* Si3N4 (space group R-3): r2SCAN meta-GGA net magnetization 0.00 μ_B/atom
* LiV2O4 (space group Fd-3m): r2SCAN meta-GGA net magnetization 0.43 μ_B/atom
* NaTl8YTe6 (space group I4/m): r²SCAN+rVV10 net magnetization 0.00 μ_B/atom
* Ca3Bi2Fe2O9 (space group Cmc2_1): r2SCAN meta-GGA net magnetization 0.00 μ_B/atom